Simulation summary

Crystal	Symmetry	Case	observed	Method	Remark	Result
perovskite gadolinium scandate	-	-	-	r²SCAN	-	net moment 0.00 μB per atom
Mn2Na3SbO6	No. 12	-	-	HSE	-	computed least direct gap 2.69 eV
SnIn2ZnSb4	No. 121	-	-	HSE06 with spin-orbit coupling	-	computed band gap 0.15 eV
ReLa7Rb24Sb16O48	No. 8	-	-	r²SCAN	-	energy of formation -2.04 eV per atom
Fe4Ga13	C2/m	-	-	r²SCAN	-	energy of formation -0.02 eV per atom
Ta12YGd3O36 (1 0 0)	No. 8	-	-	r²SCAN	-	surface energy 1.22 J/m²
Sr3Sc2O5Br2	I4/mmm	-	-	r²SCAN	-	shear modulus 37 GPa; Young's modulus 88 GPa
WTaB (1 5 1)	No. 63	-	-	r²SCAN	-	work function 4.00 eV
lutetium gallium garnet (Lu3Ga5O12)	No. 230	rhenium-on-lutetium substitution	-	the study of a defect in HSE06 (with r2SCAN's lattice and size correction)	-	defect's donor level by HSE06, below the conduction-band bottom 1.59 eV; defect's deepest level by HSE06, from the nearer band edge 2.50 eV
Cr7Ho8TeO32	No. 23	-	-	r2SCAN+U	-	bulk modulus 142 GPa
2D layered perovskite cesium antimony iodide	-	-	band gap 2.05 eV (layered perovskite)	HSE	-	computed band gap 1.84 eV
Ta2Zr2C3	No. 166	-	-	r²SCAN	-	density 10.28 g/cm³; energy above competing phases 6 meV/atom; cohesive energy 8.03 eV/atom; states at Fermi level 0.23 per eV per atom
Al2BaSb2O7	No. 155	-	-	G0W0 with the Bethe-Salpeter equation (from r2SCAN)	estimated for the indirect exciton, with the direct one at 4.97 eV	computed optical gap by G0W0 and the Bethe-Salpeter equation 4.73 eV
NiCaGe2	No. 63	-	-	GGA-PBEsol	-	density 5.66 g/cm³; energy above competing phases -8 meV/atom; states at Fermi level 0.44 per eV per atom
Sn2Mg6Ge	No. 164	-	-	r²SCAN	-	energy of formation -0.28 eV per atom
ZnTi4Ge7 (1 1 6)	No. 119	-	-	r²SCAN	-	surface energy 1.25 J/m²